| Compound | Space group | Case | Method | Remark | ΔE relative to the P3̄m1 ordered structure (29% unlike pairs) [meV/atom] |
|---|---|---|---|---|---|
| Ge₂As₂Te₅ | P3̄m1, trigonal | ordered, space group P3̄m1, 0% unlike pairs | DFT (PBEsol) | doubtful: it includes the strain energy of another functional's geometry | 25.16 |